First-principles data

At the HSE06 ΔSCF on r2SCAN+rVV10 geometries level, a surface Zr atom (bonded to 7 O, and to F of the adsorbate; 1.5 Å below the adsorbate-free surface's top heavy atom) beside intact adsorbed HF on hydroxylated m-ZrO2(-111) at a bridging OH coverage of 4.5 nm⁻² (coverage 0.75 per nm²) (remark: its lab check passed, but had no case like this; at best metastable, as a reacted form is lower; less sure for a transition metal in a compound) shows a core-level Zr 3d5/2 binding-energy shift (relative to the substrate's own line) of 0.39 eV.